Q: What does DFT (r2SCAN) give for tetragonal PdPb5Bi2 (No. 87)?
A: The cell volume per atom is 29.9 Å^3/atom.

Task: estimate the DFT (r2SCAN) result for Pt3Au (R-3m).
Answer: calculated band gap 0.00 eV

Q: What does hybrid DFT (HSE06) give for monoclinic Ag2GeTe3 (No. 9)?
A: The calculated minimum direct energy gap is 0.63 eV, the ρ is 5.89 g/cm³ and the decomposition energy (negative if stable) is -28 meV/atom.

Task: estimate the r²SCAN+U result for Mn2CrSbO6 (R3).
Answer: net magnetization 0.00 Bohr magnetons per atom

Q: What does r²SCAN+U give for monoclinic Cs2Co2O5 (No. 4)?
A: The ρ is 4.04 g/cm³.

Q: What does DFT-PBE give for VMnCoAl (P42/mmc)?
A: The ρ is 6.72 g/cm³, the decomposition energy (negative if stable) is 55 meV/atom, the cohesion energy is 4.82 eV per atom and the density of states at the Fermi level is 0.46 per eV per atom.

Task: estimate the DFT (r2SCAN) result for YZr4Pb3Se (Cmcm).
Answer: modulus of rigidity (G) 61 GPa and Young's modulus (Y) 152 GPa

Q: What does r²SCAN+rVV10 give for hexagonal WMoSe2S2 (No. 187)?
A: The net magnetization is 0.00 Bohr magnetons per atom.

Q: What does rev-vdW-DF2 give for orthorhombic CsSr3PtI5 (No. 47)?
A: The ρ is 4.57 g/cm³, the decomposition energy (negative if stable) is 215 meV/atom and the density of states at the Fermi level is 0.24 per eV per atom.

Q: What does r²SCAN+U give for monoclinic BaCo3Al2O7 (No. 8)?
A: The formation energy is -2.32 eV per atom.

Task: estimate the DFT (r2SCAN) result for Ra2YNbO6 (Fm-3m).
Answer: calculated band gap 3.49 eV

Q: What does r²SCAN+rVV10 give for rhombohedral RbNaO (No. 166)?
A: The net magnetization is 0.00 Bohr magnetons per atom.